DFT results

Q: What does r2SCAN ΔSCF on r2SCAN+rVV10 geometries give for a surface Mo atom (bonded to 2 O and 10 Mo, and to Br of the adsorbate; 1.1 Å below the adsorbate-free surface's top heavy atom) beside reacted HBr (split into Br (on Mo) and H (on Mo)) on Mo(110) with one threefold-site O atom per two top-layer Mo atoms (2×1 periodicity) (surface concentration Γ = 0.89 nm⁻²) (remark: other products may be lower)?
A: The Mo 3d5/2 core-level binding energy (CLBE, Fermi-level reference, aligned to one measured peak) is 228.33 eV, the Mo 3d5/2 chemical shift referenced to the substrate's own Mo 3d5/2 line is 0.43 eV, the Mo 3d5/2 core-level shift excluding final-state screening, relative to the same line of the substrate is 0.55 eV and the final-state (screening) contribution to the Mo 3d5/2 binding energy shift from the substrate line is -0.12 eV.